| crystal | space group | case | functional | remark | result | observed |
|---|---|---|---|---|---|---|
| magnesium gallium aluminum oxide (MgGaAlO4) | No. 12 | neutral Al-site vacancy (V_{Al}), 42 atoms/cell | TASK | - | total spin magnetic moment of the cell 3 μB; largest single-site spin moment (m_max) 0.653 μB | - |
| intermetallic AgCu5 | No. 38 | (010) facet, 5.3 Å thin film | EAM (force field) | - | surface formation energy 1.3 J/m² | - |
| intermetallic Ta2Pt9In | No. 123 | - | optB88-vdW | - | DOS within ~0.4 eV of EF 0.652 states/eV per atom | - |
| yttrium zirconium germanide (YZrGe) | - | slab cut parallel to the (100) plane, roughly 8 angstroms thick, using the ordered phase's crystallographic axes, outermost yttrium atoms replaced by terbium | GGA-PBEsol | - | work function Φ 3.4 eV | - |
| lithium magnesium indium oxide (LiMgInO3) | No. 44 | - | SevenNet-0+D3(BJ) (machine-learned potential) | - | heat of formation -2.2 eV per atom | - |
| intermetallic InGa3 | No. 99 | Ge on the In site (Ge_{In}), 1 in every 8 substituted | HSE | - | DOS within ~0.4 eV of EF 0.358 states/eV per atom | - |
| lithium silver lutetium telluride (LiAg3Lu4Te8) | No. 164 | - | r²SCAN | - | computed energy band gap 1.0 eV | - |
| scheelite zirconium germanate | - | Mn on the Ge site (Mn_{Ge}), doped with 25% manganese | r²SCAN | - | computed max. energy gap near EF 1.744 eV; computed highest occupied to lowest unoccupied eigenvalue gap 1.744 eV | - |
| francium palladium bromide (Fr2PdBr6) | No. 225 | neutral Br-site vacancy (V_{Br}), 36 atoms/cell | r²SCAN | - | total spin magnetic moment of the cell 1 μB; largest single-site spin moment (m_max) 0.454 μB | - |
| magnesium copper indium sulfide (Mg2CuInS4) | No. 121 | Cl on the S site (Cl_{S}), 1 in every 16 substituted | r²SCAN | doubtful: a missing or small moment may come from starting with too little spin, or none | substitutional energy 0.8 eV | - |
| ScV3B8 | P6/mmm | neutral B vacancy (site 1 of 2), 48-atom cell, from the pure elements | PET-MAD-S 1.6 (machine-learned potential) | - | energy of formation 2.4 eV | - |
| intermetallic FeCoNi6 | No. 63 | - | r²SCAN | - | DOS within ~0.4 eV of EF 0.856 states/eV per atom; near-EF spin polarization -69.04 %; largest single-site spin moment (m_max) 3.190 μB; mixing energy relative to CoNi3 and FeNi3 in the I4/mmm structure 0.654 meV/atom | - |
| Mg2SiO4 (magnesium orthosilicate) | No. 70 | (001) facet, 5.4 Å thin film | r²SCAN | - | electron affinity (EA) 3.2 eV | - |
| half-Heusler TiPtGe | - | Lu on the Pt site (Lu_{Pt}), 1 in every 8 substituted | r²SCAN | - | lattice parameter a 5.957 Å; doped-site bond distance d_avg, averaged over the 8 nearest neighbours 2.916 Å; ΔV/V (per-atom volumes) 0.499 % | - |
| vanadium tungsten molybdenum sulfide (V2WMoS8) | No. 187 | neutral Mo on the vanadium site (Mo_{V}), 36-atom cell, chemical potentials of the pure elements | optPBE-vdW | doubtful: it includes the strain energy of another functional's geometry | energy of formation 0.3 eV | - |
| Ni3P (trinickel phosphide) | No. 63 | - | HISS | - | computed energy band gap 0.0 eV | Ni3P (I-4): band gap 0 eV (a metal, no gap) |
| intermetallic RhCo2Ni | No. 99 | - | GGA-PBEsol | - | lowest zone-center optical phonon frequency (negative if imaginary) 137.4 1/cm | - |
| intermetallic Ti6Co2NiPd3 | No. 65 | - | optB86b-vdW | doubtful: it includes the strain energy of another functional's geometry | heat of formation -0.5 eV per atom | - |
| HfWRuC | P-6m2 | neutral C vacancy, 32-atom cell | MGGAC | - | DOS within ~0.4 eV of EF 0.575 states/eV per atom | - |
| RbCuCl3 (rubidium copper trichloride) | No. 139 | neutral interstitial O (O_{i}), 30-atom cell, chemical potentials of the pure elements | GGA-PBEsol | - | energy of formation 0.7 eV | - |
| intermetallic V2MoMn | No. 225 | (110) facet, 4.2 Å thin film | HSE | - | DOS within ~0.2 eV of EF 0.780 states/eV per atom | - |
| tungsten titanium oxide (WTi3O8) | No. 10 | neutral Ti-site vacancy (V_{Ti}) (site 2 of 2), 24-atom cell, chemical potentials of the pure elements | PET-MAD-S 1.6 (machine-learned potential) | - | energy of formation 6.7 eV | - |
| epsilon-iron | - | Ti at a substitutional site (Ti_{Fe}), 1 in every 36 substituted | GGA-PBEsol | doubtful: the cells may be in different spin or electronic states, so their differences needn't come from the stated change | total spin magnetic moment of the cell 0.819 μB | - |
| B-tantala | No. 15 | Ga on the Ta site (Ga_{Ta}), doped with 12.5% gallium | r²SCAN | - | total spin magnetic moment of the cell 2 μB; largest single-site spin moment (m_max) 0.772 μB | - |